Calculated properties

delafossite CuAlO2 (R-3m) | r2SCAN+rVV10 | shear elastic modulus 89 GPa | Young's modulus 231 GPa
α-ThC2 (C2/c) | r2SCAN | net magnetic moment μ 0.0 μB/atom
AgGeSiP3 (No. 9) | r2SCAN | computed bandgap energy 0.1 eV
ScFeAl (Amm2), (100) surface | r2SCAN | E_surf 1.6 J m⁻²
Cs3Zn2F7 (I4/mmm) | r2SCAN | mass density 5.32 g/cc | E_compound − E_competing phases 23 meV/atom | atomisation energy per atom 3.73 eV/atom
Th3GeO8(102) surface (No. 121) | r2SCAN | E_surf 1.2 J m⁻²
InIrGd (No. 189) | r2SCAN | maximum on-site magnetic moment 7.09 μ_B | magnetization 0.00 T | absolute spin polarisation at the Fermi level 0.00 % | min(E_non-FM) − EFM -4 meV per magnetic atom
IrTi12Zr3Ba16O48 (No. 160) | r2SCAN | computed bandgap energy 0.4 eV